Calculated properties

formula  system  functional  remark  result
O vacancy with added N near the amorphous Al2O3/amorphous InGaZn4O7 interface  6.4 Å into the amorphous InGaZn4O7 from interface 1  DFT-HSE06  one site in one model; a metastable level; the glass itself may hold the carrier; this method missed its lab check  (0/-1) charge transition level above the a-InGaZn4O7 VBM 0.92 eV
amorphous In-Ga-Zn oxide (In:Ga:Zn = 3:1:1)  O atom (bonded to 2 In and 1 Ga; 2.83 Å from the defect) at an O vacancy holding one H (charge +1; as H on metal; the missing O was bonded to 2 In, 1 Ga and 1 Zn; nearest metals Ga at 1.9 Å, In at 2.4 Å, In at 2.5 Å, Zn at 2.6 Å and In at 3.4 Å)  DFT-r2SCAN  such values missed their lab check; a learned potential made the glass  nuclear quadrupole coupling constant C_Q of ¹⁷O 3.70 MHz; η (EFG) 0.69